DFT results

Task: estimate the HSE06 (relaxed in HSE06) result for substitutional F at the O site in a-InGaZnO with In:Ga:Zn = 10:1:1 (4-fold O site, pre-defect In–O distances 2.09/2.15/2.26/2.42 Å) (remark: a learned potential made the glass; not checked against measurements; one site in one model).
Answer: Fermi level, counted upwards from the conduction band minimum, at which the ion takes two electrons and parts into a neutral O vacancy and a distant ion (charge +1) 0.71 eV

Task: estimate the HISS result for substitutional F at the O site in a-InGaZnO with In:Ga:Zn = 4:2:3 (first shell of the O site before the defect is introduced: Ga at 1.85 Å, In at 2.09 and 2.14 Å) (remark: a learned potential made the glass; not checked against measurements; one site in one model).
Answer: Fermi level, counted upwards from the conduction band minimum, at which the ion takes two electrons and parts into a neutral O vacancy and a distant ion (charge +1) 0.54 eV

Task: estimate the DD-PBE0 result for the fluorine-on-oxygen substitutional defect in InGaZnO<sub>4</sub> (amorphous, low density, 4.75 g/cm³) (O site with d(O–Ga) = 1.83 Å, d(O–Zn) = 2.00 Å, d(O–In) = 2.06 Å in the defect-free cell) (remark: a learned potential made the glass; not checked against measurements; one site in one model).
Answer: Fermi level, counted upwards from the conduction band minimum, at which the ion takes two electrons and parts into a neutral O vacancy and a distant ion (charge +1) -0.51 eV

Q: What does DD-PBE0 give for substitutional Cl at the O site in a-InGaZnO with In:Ga:Zn = 1:1:2 (host O site with In/Zn/Zn/In neighbours originally at 2.04/2.07/2.10/2.17 Å) (remark: a learned potential made the glass; not checked against measurements; one site in one model; includes a lasting rearrangement of the glass)?
A: The Fermi level, counted upwards from the conduction band minimum, at which the ion takes two electrons and parts into a neutral O vacancy and a distant ion (charge +1) is 0.24 eV.

Task: estimate the r2SCAN meta-GGA result for O-site Cl in amorphous In-Zn mixed oxide ([In]:[Zn] = 5:1) (first shell of the O site before the defect is introduced: Zn at 1.93 Å, In at 2.10 and 2.14 Å) (remark: a learned potential made the glass; not checked against measurements; one site in one model; a lower form exists).
Answer: Fermi level, counted upwards from the conduction band minimum, at which the ion takes two electrons and parts into a neutral O vacancy and a distant ion (charge +1) 1.09 eV

Task: estimate the HISS result for the F_O defect in amorphous Ga<sub>2</sub>O<sub>3</sub> (in place of an O atom that had three Ga nearest neighbors at 1.83, 1.93 and 1.95 Å) (remark: a learned potential made the glass; not checked against measurements; one site in one model).
Answer: Fermi level, counted upwards from the conduction band minimum, at which the ion takes two electrons and parts into a neutral O vacancy and a distant ion (charge +1) -0.15 eV

Q: What does DD-PBE0 give for O-site F in amorphous Ga-Zn mixed oxide ([Ga]:[Zn] = 1:1) (on a host O site, original nearest neighbours Ga (1.83 Å), Ga (1.88 Å) and Zn (1.99 Å)) (remark: a learned potential made the glass; not checked against measurements; one site in one model)?
A: The Fermi level, counted upwards from the conduction band minimum, at which the ion takes two electrons and parts into a neutral O vacancy and a distant ion (charge +1) is -0.28 eV.

Q: What does r2SCAN meta-GGA give for substitutional Cl at the O site in a-InGaZnO with In:Ga:Zn = 5:1:6 (first shell of the O site before the defect is introduced: Ga at 1.82 Å, In at 2.13 and 2.19 Å) (remark: a learned potential made the glass; not checked against measurements; one site in one model)?
A: The Fermi level, counted upwards from the conduction band minimum, at which the ion takes two electrons and parts into a neutral O vacancy and a distant ion (charge +1) is 0.82 eV.

Task: estimate the r2SCAN meta-GGA result for F on O's site in amorphous Ga-Zn oxide (Ga:Zn = 1:5) (at an O site originally bonded to Zn at 1.93 Å, Zn at 1.95 Å, Zn at 1.95 Å, Zn at 2.02 Å) (remark: a learned potential made the glass; not checked against measurements; one site in one model).
Answer: Fermi level, counted upwards from the conduction band minimum, at which the ion takes two electrons and parts into a neutral O vacancy and a distant ion (charge +1) 0.16 eV

Task: estimate the HSE06 hybrid DFT result for O-site F in amorphous In-Ga mixed oxide ([In]:[Ga] = 2:1) (3-site average, replaced O surrounded by 2 In and 2 Ga) (remark: a learned potential made the glass; not checked against measurements; the sites that gave a value needn't be typical; some of the neutral vacancies are shallow in r2SCAN, and may ionise in a larger cell).
Answer: Fermi level, counted upwards from the conduction band minimum, at which the ion takes two electrons and parts into a neutral O vacancy and a distant ion (charge +1) 0.85 eV